First-principles data

Calculations on BaAu2Ga6 (P4/mmm) with DFT (r2SCAN) yield a CIE L* of 88, an a* coordinate in CIELAB color space of 1, a CIELAB b* (+ yellow, − blue) of -1 and a CIELAB chroma of 2. Calculations on TaNbVRh (P4mm) with DFT (r2SCAN) yield a CIE L* of 83, an a* coordinate in CIELAB color space of -2, a CIELAB b* (+ yellow, − blue) of 8 and a CIELAB chroma of 8. With DFT (r2SCAN), we obtain for Sr2RhCuZn6 (Fm-3m) a CIE L* of 72, an a* coordinate in CIELAB color space of 3, a CIELAB b* (+ yellow, − blue) of -8 and a CIELAB chroma of 9. Calculations on Mg3Rh2Zn (Cmmm) with DFT (r2SCAN) yield a CIE L* of 81, an a* coordinate in CIELAB color space of 2, a CIELAB b* (+ yellow, − blue) of 8 and a CIELAB chroma of 8. Calculations on Ba4Ag2O (I4/mmm) with DFT (r2SCAN) yield a CIE L* of 62, an a* coordinate in CIELAB color space of 25, a CIELAB b* (+ yellow, − blue) of -4 and a CIELAB chroma of 25. Calculations on La2Rh4GeSi3 (P-4m2) with DFT (r2SCAN) yield a CIE L* of 72, an a* coordinate in CIELAB color space of 7, a CIELAB b* (+ yellow, − blue) of 2 and a CIELAB chroma of 7. With DFT (r2SCAN), we obtain for NiPtCu (I4mm) a CIE L* of 86, an a* coordinate in CIELAB color space of -2, a CIELAB b* (+ yellow, − blue) of 7 and a CIELAB chroma of 7. Calculations on Ta2Se2S (P21/m) with DFT (r2SCAN) yield a CIE L* of 67, an a* coordinate in CIELAB color space of -1, a CIELAB b* (+ yellow, − blue) of 0.00 and a CIELAB chroma of 1. Calculations on La4YC10 (Fmmm) with DFT (r2SCAN) yield a CIE L* of 87, an a* coordinate in CIELAB color space of 0.00, a CIELAB b* (+ yellow, − blue) of 60 and a CIELAB chroma of 60. With DFT (r2SCAN), we obtain for Ti2MoIn (P4/mmm) a CIE L* of 79, an a* coordinate in CIELAB color space of 0.00, a CIELAB b* (+ yellow, − blue) of 1 and a CIELAB chroma of 1. With DFT (r2SCAN), we obtain for CoNi2 (I4/mmm) a CIE L* of 84, an a* coordinate in CIELAB color space of 0.00, a CIELAB b* (+ yellow, − blue) of -1 and a CIELAB chroma of 1. Calculations on Ti2Ni9Zn (P4/mmm) with DFT (r2SCAN) yield a CIE L* of 85, an a* coordinate in CIELAB color space of 2, a CIELAB b* (+ yellow, − blue) of 1 and a CIELAB chroma of 2.